r2SCAN meta-GGA predicts that ordered Na0.75Li0.25AlTe2 (No. 81) has a total magnetic moment per atom of 0.00 μ_B/atom.
r2SCAN+rVV10 predicts that a neutral V_Bi center in Bi3OTe3 (No. 176) has a vacancy-induced change in total magnetic moment of 0.00 Bohr magnetons.
r2SCAN meta-GGA predicts that EuSi62S (No. 160) has a volume of 20.4 Å3/atom.
r2SCAN meta-GGA gives Bi5NiPd10Te7 (P3m1) a volume of 22.4 Å3/atom.
DD-RSH-CAM with spin-orbit coupling predicts that pyrochlore Lu2Ge2O7 (No. 227) has a theoretical excess of the smallest direct bandgap over the fundamental bandgap at the DD-RSH-CAM level of 0.09 eV.
r2SCAN+U gives MoO3 (No. 19) a shear modulus G of 33 GPa and a Young modulus of 86 GPa.
r2SCAN meta-GGA predicts that the (101) surface of LaNiIr (Imma) (no spin) has a surface energy σ of 1.42 J m⁻².
PBEsol against the same mixture relaxed again gives Co11Ga (P-3m1) (compare: mixture) a ΔE vs. competing-phase mixture (PBEsol) of 26 meV/atom.
r2SCAN meta-GGA predicts that Pd2Cu10AgAu11 (No. 115) has a B0 of 157 GPa.
the study of doping limits (r2SCAN, against HSE06's band edges) gives Sr3Ca4O5(O2)2 (No. 139) a Fermi-level limit for hole doping, measured upward from the top of the valence band of -0.06 eV.
r2SCAN+rVV10 predicts that Ga6Al7Sb13 (R3) has a volume of 28.9 Å3/atom.
r2SCAN+rVV10 gives RbSnGeSiP3 (No. 62) a volume of 25.7 Å3/atom.
r2SCAN+rVV10 gives Zn2ScTe4 (P-3m1) a theoretical density of 5.54 g/cm^3, an atomisation energy per atom of 3.22 eV atom⁻¹ and an electronic DOS g(EF) of 0.455 per eV per atom.
r2SCAN meta-GGA predicts that Nb4SiS4 (No. 72) (NSP calculation) has a volume of 21.4 Å3/atom.
r2SCANh predicts that Cu16InB15Se16S16 (No. 1) has a total magnetic moment per atom of 0.00 μ_B/atom.
HSE06+D3 gives Sr17In2Sn17O36 (No. 6) a volume of 19.7 Å3/atom.